Calculated properties

Compound & Symmetry & Case & Functional & Remark & Configurational energy relative to the ordered P3m1 structure containing 25% unlike pairs [meV/atom] \\
\hline
ordered Ga0.5Al0.5N & P3m1 & P3m1 ordering, 12% unlike pairs & r2SCAN & doubtful: it includes the strain energy of another functional's geometry & -0.116 \\